Calculated properties

formula; space group; case; theory; remark; result
Si; Fd-3m; Ru on Si's site at the perfect 60° dislocation, Burgers vector 1/2⟨110⟩, line along ⟨110⟩, glide plane (111), core structure: glide set, with a 5/7 ring and its core atoms paired along the line, one defect per 15.4 Å of line; r²SCAN; -; "distance from Ru to its nearest atom (in the bulk, charge 0) 2.31 Å; Löwdin charge of Ru (in the bulk, charge 0) 0.07 e; relaxation volume (in the bulk, charge 0) -2.9 Å³"
cubic Sc2O3; Ia-3; defect pair of magnesium on the scandium site and an oxygen vacancy defect, charge +1, on the Sc site with 6 O at 2.08 to 2.16 Å, atom: Sc with 5 O at 1.97 to 2.10 Å, 2.3 Å from the defect; PBEsol ΔSCF on r2SCAN geometries; such values missed their lab check, which had only other elements; "core-level Sc 2p binding-energy shift (relative to the same site in the perfect crystal) 0.16 eV; core-level Sc 2p binding-energy shift (relative to the mean over Sc's sites in the perfect crystal) 0.23 eV"
HBr on clean Ge(111)-(2×2) with adatoms and rest atoms; -; coverage 0.60 per nm², reacted: split into Br (on Ge) and H (on Ge), 1 Br-H bond opened; ωB97M-V//r2SCAN+rVV10; "the same calculation in r2SCAN+rVV10 missed its lab check; other products may be lower"; reactive adsorption energy from the gas (negative if exothermic) -2.23 eV
the product complex of the gas-phase silylation InF3 + Si2Cl6 → In(SiCl3)F2 + SiCl3F; -; singlet; ωB97X-D3(BJ); -; "entropy at 298 K and 1 bar relative to the separated reactants -151.3 J/(mol K); total Hirshfeld charge on the first reactant's atoms -0.27 e"
amorphous indium gallium oxide with an atomic In:Ga ratio of 1:5; -; "In atom (with a share of the trapped electrons; neighbours O at 2.10, 2.14 and 2.34 Å; H at 2.43 Å; nearest metal Ga at 2.48 Å; 1.84 Å from the defect) at an O vacancy holding one H (charge -1; as H on metal; the missing O was bonded to 1 In and 2 Ga; nearest metals In at 1.8 Å, Ga at 2.0 Å, Ga at 2.2 Å, Ga at 3.3 Å and Ga at 3.5 Å)"; r²SCAN; "a learned potential made the glass; metals trap two of the electrons, and in HSE06 such forms are almost never as stable as charge +1"; gain of s electrons in the atom's sphere (relative to the same atom without the defect) 0.19
the aqueous cleavage of the Hf-O bond of Hf(OH)3-OTi(OH)3 (a cluster model of doped or mixed HfO2) by HF with H3O⁺; -; 3 further explicit waters, etchant at 1 mol/L, its parts already together, an alternative to the lowest path found, a path on which the metal first binds the new group; ωB97M-V/C-PCM//B3LYP-D4; "this method missed its lab check; the metal has fewer neighbors than in many solids, so may react far more easily than its film; the metal may hold too few waters; ωB97M-V's barriers on metals are below measured ones; forms with a further bridge, which can be much lower, were left out"; Gibbs energy barrier at 25 °C (largest rise from the reactants or any minimum reached first) 82.8 kJ/mol
otherwise clean GaP(110); -; "reaction In(CH3)2* → InCH3* + CH3* (decomposition of an adsorbed fragment; the group's CH3 moves to a surface Ga atom that is three or more bonds from its site, and its In atom bonds to a surface Ga atom that is three or more bonds from its site) at two bonded surface atoms (Ga-CH3 and P-In(CH3)2), 1.25 nm² cell"; transition-state theory on rev-vdW-DF2//r2SCAN+rVV10; r2SCAN+rVV10 missed its lab check on barriers; "log10 of the rate constant of crossing the barrier in s⁻¹ (400 °C) 8.6; log10 of the rate constant of crossing the barrier in s⁻¹ (550 °C) 9.2; log10 of the rate constant of crossing the barrier in s⁻¹ (700 °C) 9.6"
In-Ga-Zn oxide (amorphous, 3:2:1 metal atomic ratio); -; "O atom (of a hydroxyl; neighbours In at 2.11 Å (which has 5 O), Ga at 2.15 Å (5 O), In at 2.33 Å (6 O); H at 0.982 Å; 0.98 Å from the defect) at interstitial H (charge -1; as a hydroxyl; nearest metals Ga at 2.4 Å, Ga at 2.5 Å, In at 2.6 Å, In at 2.9 Å and Ga at 3.3 Å)"; r2SCAN ΔSCF; "a learned potential made the glass; metals trap two of the electrons, and in HSE06 such forms are almost never as stable as charge +1; without the cell's charged background, about 0.2 eV higher per unit of positive charge"; core-level O 1s binding-energy shift (relative to its element's mean in the defect-free film) 1.47 eV
C54-TiSi2(131), Si/Ti termination, with H in a subsurface interstitial site; -; axes a < b < c, 1.4 H atoms/nm², most stable site 2.15 to 4.3 Å deep; rev-vdW-DF2; -; "largest displacement of a host atom 0.29 Å; strain energy of the host lattice 0.21 eV"
CH3CHI adsorbed on Ir(111) with a precoverage of 7.8 CO nm⁻²; -; 1.03 nm² cell; RPBE//rev-vdW-DF2; "the same calculation in rev-vdW-DF2 missed its lab check on clean surfaces; the layer rearranges into a higher form than its reference, and a lower one may exist; an adsorbed state may be short-lived"; formation energy (against CH4(g), HI(g) and H2(g)) 3.54 eV
one Se atom on free-standing graphene with a single C vacancy whose 3 rim atoms are replaced by N; -; at the transition state for passing through; HSE06-D3(BJ) on r2SCAN+rVV10 geometries; bonds of the sheet break open; net spin moment 1 μB
rutile TiO2; -; chromium on the titanium site, charge +1, spin 1/2, about C1 symmetry, nucleus: Ti with 6 O at 1.90 to 2.01 Å, 2.94 Å from the atom with the most spin; DD-PBE0 on HSE06 geometries; not checked against measurements; quadrupole coupling eQVzz/h of ⁴⁷Ti -24.7 MHz
the aqueous cleavage of the Zr-O bond of Zr(OH)F2-OZr(OH)3 (a cluster model of ZrO2) by acid hydrolysis with H3O⁺; -; 3 further explicit waters, etchant at 1 mol/L, hydrolysis; B3LYP-D4/C-PCM; "this method missed its lab check; the metal has fewer neighbors than in many solids, so may react far more easily than its film; the metal may hold too few waters; ωB97M-V's barriers on metals are below measured ones; forms with a further bridge, which can be much lower, were left out"; Gibbs energy rise at 25 °C (between the two points that set ωB97M-V's barrier) 55.2 kJ/mol
a shorted capacitor of wurtzite ZnO (0001) between N-ended WN(0001) electrodes; -; 8 cation planes thick, NiAs-type WN strained to fit the film, abrupt single-domain model; LDA on r2SCAN+rVV10 geometries; "the same calculation in r2SCAN+rVV10 missed its lab check; an electrode reconstructed; a band edge is near the Fermi level in r2SCAN+rVV10, so carriers may spill into the film; includes any change in the interface's bonding"; change in the electron barrier on polarization switching (pointing away from the electrode minus toward it) -0.26 eV
wurtzite ZnO; P6_3mc; tellurium on the oxygen site, charge +1, spin 1/2, about C1 symmetry, nucleus: Zn with 3 O at 1.94 to 1.95 Å and 1 Te at 2.64 Å, 2.64 Å from the atom with the most spin; r2SCAN on HSE06 geometries; -; "quadrupole coupling eQVzz/h of ⁶⁷Zn 35.5 MHz; net spin on the atom (in its Voronoi cell) 0.058 electrons"
InGaZnO4 glass; -; reaction Zn-O + H2S → Zn-SH + H-O of one molecule with one Zn-O bond, lowest found in a search over such bonds; r2SCAN+rVV10; "this method missed its lab check on reaction energies; a learned potential made the glass; the search is unsure in glasses with a metal; the attacked bond doesn't fully break"; reaction energy (from the free gas and the empty glass, negative if favourable) -0.32 eV
the gas-phase reaction ZnCpMe → ZnCp + Me; -; -; a collision-limit estimate on ωB97M-V//PBE0-D3(BJ); not checked against measurements; "log10 of an upper bound on the high-pressure rate constant in s⁻¹ (200 °C) -15.9; log10 of an upper bound on the high-pressure rate constant in s⁻¹ (300 °C) -10.0; log10 of an upper bound on the high-pressure rate constant in s⁻¹ (400 °C) -5.8"
amorphous Ga2O3; -; "O atom (bonded to 3 Ga; 2.79 Å from the defect) at interstitial H (charge +1; as a hydroxyl; nearest metals Ga at 2.3 Å, Ga at 2.3 Å, Ga at 2.5 Å, Ga at 2.5 Å and Ga at 3.1 Å)"; r²SCAN; "not checked against measurements; a learned potential made the glass; without the cell's charged background, about 0.2 eV higher per unit of positive charge; with the core hole its sign may differ"; "initial-state O 1s binding-energy shift (relative to its element's mean in the defect-free film) -0.11 eV; initial-state O 1s binding-energy shift (relative to the same atom without the defect) -0.15 eV"
HfB2; P6/mmm; silicon interstitial defect; optB86b-vdW on r2SCAN geometries; "not checked against measurements; may not be converged with the cell's size; it pushes an atom of B off its site"; solution energy (against bulk Si) 8.31 eV
amorphous In-Ga-Zn oxide (In:Ga:Zn = 5:1:3); -; Ga atom (bonded to 4 O at 1.84 to 1.88 Å), defect-free, quenched sample 5; LAK on r2SCAN geometries; "such values missed their lab check; a learned potential made the glass"; quadrupole coupling C_Q of ⁷¹Ga 8.6 MHz
alpha-Al2O3; R-3c; Re on Al's site, net spin 3 μB at charge +1 and 2 μB at charge 0; r²SCAN; such energies were too low in their lab check; "vertical emission energy if radiative (electron capture at charge +1) 2.04 eV; vertical photoionization energy (electron release from charge 0) 4.16 eV; vertical emission energy if radiative (hole capture at charge 0) 3.00 eV; vertical photoionization energy (hole release from charge +1) 5.11 eV"
ZrN; Fm-3m; Ta randomly substituted for Zr, 2.9 per 100 lattice sites, or 6% of the Zr sites; GGA-PBEsol; -; "typical distance from Ta to the nearest Ta 4.84 Å; typical distance from Ta to the nearest Zr 3.19 Å; typical distance from Ta to the nearest N 2.22 Å; typical distance from Zr to the nearest Zr 3.20 Å; typical distance from Zr to the nearest N 2.27 Å; typical distance from N to the nearest N 3.20 Å"
uncovered (0001) face of ruthenium; -; "band of the C-H stretch of CH3 bonded to Ru and Si (the lower in wavenumber of 2 such; 2 modes per cell) at the reacting site after the step SiHMe3 → SiMe3* + H*, 1.0 nm² cell"; r2SCAN+rVV10; the product may have lower forms; "mean length of the stretching bonds 1.127 Å; Cartesian force constant between the bond's two atoms (along the bond) 20.9 eV/Å²"
Mo; Im-3m; ordered alloy with Os substituting for 1 of 16 Mo atoms, neutral Mo15Os cell of symmetry Pm-3m, in tension along [100], other stresses relaxed; r²SCAN; -; "true tensile stress (at 12.5% tensile strain) 28.5 GPa; true tensile stress (at 13.8% tensile strain) 27.8 GPa; true tensile stress (at 15% tensile strain) 25.9 GPa"
In-O bond breaking by H2O2(aq), without O-O scission, in In2O3 modeled as an InCl2(H2O)-OIn(OH)2(H2O) cluster; -; 3 further explicit waters, etchant at 1 mol/L, a path on which the metal first binds the new group; r2SCAN-D4/SMD//B3LYP-D4; "this method missed its lab check; includes the metal's uptake of water; the metal may hold too few waters; forms with a further bridge, which can be much lower, were left out"; "Gibbs energy of the reactant complex relative to the separated reactants (25 °C) -58.8 kJ/mol; Gibbs energy of the first transition state relative to the separated reactants (In-O forms, 25 °C) -45.9 kJ/mol; Gibbs energy of the first intermediate relative to the separated reactants (with the bond whole and a new group other than water on the metal, 25 °C) -63.5 kJ/mol; Gibbs energy of the second intermediate relative to the separated reactants (with the bond whole and a new group other than water on the metal, 25 °C) -62.4 kJ/mol; Gibbs energy of the third transition state relative to the separated reactants (In-O breaks, 25 °C) -29.9 kJ/mol; Gibbs energy of the product complex relative to the separated reactants (25 °C) -43.0 kJ/mol"
bare W(100); -; one impact of a neutral 25 eV He atom, incident along the normal, on a line that passes 0.93 Å from W at the top and 1.44 Å from W 1.5 Å below the top, slab at 0 K, depths below the host's highest atom, negative above it; r2SCAN molecular dynamics; one trajectory, not a mean; kinetic energy of the slab (at 415.6 fs) 5.81 eV
a free-standing (110) film of 4 cation layers cut from α-PbO2-type (Pbcn) GeO2; -; indexed on a 4.3 × 5.3 × 4.8 Å cell, with 2 HF taken up on each face per 33 Å² cell; one-shot HSE06 on r2SCAN+rVV10 orbitals and geometries; "not checked against measurements; sensitive to the arrangement of H; the k-mesh can miss a band edge"; electron affinity (from the bulk band edge, mean of both faces) 5.50 eV
MoO2Br2(ads) → MoO2Br(ads) + Br(ads) on Mo3Si(110) (Si termination, I precoverage 5.9 nm⁻²); -; 1.35 nm² cell; harmonic transition-state theory on r2SCAN+rVV10//rev-vdW-DF2; "the same calculation in rev-vdW-DF2 missed its lab check on clean surfaces' barriers; the layer rearranges into a higher form than its reference, and a lower one may exist; the barrier may be far too high, as the path may not begin at the reactant's lowest pose; only an estimate, as no saddle converged; may be too fast, as any rise to the separated fragments isn't counted"; "log10 of the forward rate constant in s⁻¹ (200 °C) 7.3; log10 of the forward rate constant in s⁻¹ (300 °C) 8.2; log10 of the forward rate constant in s⁻¹ (400 °C) 8.8"
gaseous MoOCl(NEtMe); -; name: chloro(ethylmethylamido)oxomolybdenum; binary-encounter-Bethe (BEB) theory on G0W0 levels//ωB97X-D3(BJ); "not checked against measurements; a ground state's spin is unsure"; "electron-impact ionization rate coefficient (Maxwellian electrons, kT = 2 eV) 6.4e-16 m³/s; electron-impact ionization rate coefficient (Maxwellian electrons, kT = 3 eV) 4.8e-15 m³/s; electron-impact ionization rate coefficient (Maxwellian electrons, kT = 5 eV) 3e-14 m³/s; electron-impact ionization rate coefficient (Maxwellian electrons, kT = 10 eV) 1.5e-13 m³/s"
gas-phase dissociative ionization e⁻ + WCl5(NHtBu) → WCl4(NHtBu) + Cl⁺ + 2 e⁻; -; -; r2SCAN-D4//ωB97X-D3(BJ); not checked against measurements; thermochemical threshold energy at 0 K 15.28 eV
clean Pt(111) single-crystal surface; -; ordered monolayer of the amine C6H7N (R-NH2 → RNH2*, R = phenyl), 4.28 molecules per nm², 2 per cell; r2SCAN+rVV10 on rev-vdW-DF2 geometries; "not checked against measurements; not every molecule is bonded to the surface"; reaction energy per molecule (from the uncoated surface and the gas, negative if favourable) -1.34 eV
M-phase (P21/c) ZrO2 (001) film with 6 layers of metal ions and vacuum on both sides; -; 2×1 cell, bare, doped with 1 Ca for Zr and 1 O vacancy per 54 Å² cell, dopants in the second cation layer; one-shot HSE06 on r2SCAN+rVV10 orbitals and geometries; "not checked against measurements; includes a move of the O vacancy to the surface"; solution energy (taking up rock-salt CaO and giving off monoclinic ZrO2) 0.198 eV per Ca